[r2SCAN] trigonal NbMn8Fe3 (P3m1), on the lattice of NbMn8Ru3 (remark: doubtful): mean density of states in a window of roughly ±0.4 eV centred on EF = 0.963 states/eV per atom, spin polarization near the Fermi level = 13.20 %, maximum site-projected spin moment = 3.067 Bohr magnetons
[MS1] Ti6TeS (Amm2), Amm2 order with 0% unlike pairs: mean density of states in a window of roughly ±0.4 eV centred on EF = 0.812 states/eV per atom
[TASK] tetragonal Cu2InO4 (I41/a) (remark: doubtful: the average over energy may be far from the value at the Fermi level itself, and can even change the other way): mean density of states in a window of roughly ±0.4 eV centred on EF = 0.287 states/eV per atom
[rev-vdW-DF2] hexagonal Cu3GeTe2 (P63/mmc), on the lattice of Ni3GeTe2: mean density of states in a window of roughly ±0.4 eV centred on EF = 0.393 states/eV per atom
[PBEsol] tetragonal MoNi9As2 (P4/mmm), +1.2% biaxial strain in the (110) plane: mean density of states in a window of roughly ±0.4 eV centred on EF = 1.032 states/eV per atom, total energy per atom referenced to zero strain = 3.156 meV/atom, mean biaxial stress (tension positive) = 3.908 GPa
[HSE06] monoclinic Ba3Sr2CaPd3Ag3 (C2): mean density of states in a window of roughly ±0.4 eV centred on EF = 0.432 states/eV per atom
[HSE06] orthorhombic Pt6Zn3Al2Ga (Cmmm): mean density of states in a window of roughly ±0.4 eV centred on EF = 0.200 states/eV per atom
[HSEsol] Ti6C3S2 (C2/m), -2% biaxial strain in the (100) plane: mean density of states in a window of roughly ±0.4 eV centred on EF = 0.346 states/eV per atom, total energy per atom referenced to zero strain = 10.76 meV/atom, mean biaxial stress (tension positive) = -6.910 GPa
[rev-vdW-DF2] monoclinic TaSeS (Pm): mean density of states in a window of roughly ±0.4 eV centred on EF = 0.532 states/eV per atom
[optB88-vdW] Au2InSb (Pm): mean density of states in a window of roughly ±0.4 eV centred on EF = 0.401 states/eV per atom
[r2SCAN+D3(BJ)] rhombohedral BiSb3Se3 (R-3m), on the lattice of BiSb3Te3: mean density of states in a window of roughly ±0.4 eV centred on EF = 0.119 states/eV per atom
[PBEsol] W2Se (C2/m): mean density of states in a window of roughly ±0.4 eV centred on EF = 0.595 states/eV per atom